cubic K$_2$MnI$_6$ (Fm$\bar{3}$m, no. 225)
functional: r2SCAN+rVV10
net magnetization: 0.35 Bohr magnetons per atom

trigonal CdHg$_2$Zn$_3$Te$_6$ (P31m, no. 157)
functional: MACE-MPA-0 (machine-learned potential)
G$_{Hill}$: 16.04 GPa
aggregate Young's modulus Y (VRH): 42.36 GPa
highest phonon frequency at q = 0 for the cell used in the calculation: 155.2 cm⁻¹
excess enthalpy over a mechanical mixture of P3m1 CdZnTe$_2$ and P3m1 HgZnTe$_2$: 0.135 meV atom⁻¹
Poisson's ratio (Hill): 0.321
longitudinal sound velocity v$_l$ (polycrystalline): 3.146 km s⁻¹

monoclinic MoIr$_5$ (C2/m, no. 12), (010) surface, 5.8 Å thin film
functional: HSE06
computed band gap: 0.00 eV

tetragonal Ba$_2$F$_2$BrI (P4mm, no. 99), H$_{i}^{×}$, 24-atom simulation cell
functional: PBEsol
net spin magnetization integrated over the cell: 1 Bohr magnetons

monoclinic Li$_6$VSbO$_8$ (P2, no. 3)
functional: PBEsol
enthalpy of formation: -2.16 eV/atom

monoclinic ordered Cd$_{0.8}$Zn$_{0.2}$S$_{0.6}$Se$_{0.4}$ (Cm, no. 8)
functional: PET-MAD-S 1.6 (machine-learned potential)
lowest zone-center optical phonon frequency (negative if imaginary): 39.20 cm⁻¹

trigonal tin ditelluride (P$\bar{3}$m1, no. 164), (0001) surface, 22.8 Å thin film
functional: LDA
remark: doubtful: it includes the strain energy of another functional's geometry
surface formation energy: 0.25 J/m^2

tetragonal FeCo$_4$Ga$_3$ (P4/mmm, no. 123)
functional: r2SCAN+rVV10
remark: doubtful
DOS spin polarization near E$_F$: 18.27 %

fluorite-type platinum dialuminide, Li$_{Al}$, sublattice concentration 1/16
functional: r2SCAN+rVV10
remark: doubtful: it includes the strain energy of another functional's geometry
energy of substitution: 0.98 eV

CaY2O4 (Cmcm)
functional: HSE06
computed band gap: 4.73 eV

orthorhombic Mo$_4$AgCuAl$_{10}$ (Pmmm, no. 47), Al$_{Mo}^{×}$ (site 1 of 3), 32-atom simulation cell
functional: PBEsol
DOS near E$_F$ (about ±0.4 eV): 0.304 states/eV per atom

tetragonal LaNiRuGe$_2$ (I$\bar{4}$m2, no. 119), (100) surface, 6.1 Å thin film
functional: r2SCAN+rVV10
surface formation energy: 1.79 J/m^2

cubic Ta$_3$Ru (Fm$\bar{3}$m, no. 225), Ta$_{Ru}^{×}$, 32-atom simulation cell
functional: HSE12s
DOS near E$_F$ (about ±0.4 eV): 0.590 states/eV per atom

rhombohedral magnesium orthovanadate (R$\bar{3}$m, no. 166), (0001) surface, 13.7 Å thin film
functional: PBEsol
surface formation energy: 1.61 J/m^2

hexagonal Pt$_3$Ni (P$\bar{6}$m2, no. 187), Ni$_{Pt}^{×}$ (next to 12 Pt), Pt-rich case, periodic cell with 36 atoms
functional: r²SCAN
remark: doubtful: the run may have ended in a false, metastable or unconverged electronic or spin state
energy of formation: -0.02 eV

tetragonal Ta$_5$Rh$_4$Pt (P4/mmm, no. 123), (110) surface, 6.0 Å thin film
functional: HSE06
computed band gap: 0.00 eV